Computed values

| formula | space group | case | functional | result |
|---|---|---|---|---|
| trigonal MgLaNi₂P₂ | P-3m1 | (11-20) biaxial strain, ε = -1.5% | HSE06 | frequency of the lowest Γ-point optical mode (negative values denote imaginary frequencies) 120.7 cm^-1 |
| orthorhombic BaMgSe₂ | Cmcm | - | PBEsol | frequency of the lowest Γ-point optical mode (negative values denote imaginary frequencies) -40.38 cm^-1; mean high-frequency relative permittivity 5.600; direction-averaged n(0) 2.366 |
| rhombohedral ordered In₀.₅Al₀.₅P₀.₂₅As₀.₇₅ | R3m | - | PBEsol | frequency of the lowest Γ-point optical mode (negative values denote imaginary frequencies) 36.40 cm^-1; average κ_L at 300 K 13.01 W/m-K; κ_L perpendicular to c at 300 K 15.63 W/m-K; mean phonon thermal conductivity κ_ph at 300 K, excluding phonon-isotope scattering 13.02 W/m-K |
| D03 Ta₃W | Fm-3m | - | PET-OMat-S (machine-learned potential) | frequency of the lowest Γ-point optical mode (negative values denote imaginary frequencies) 129.1 cm^-1 |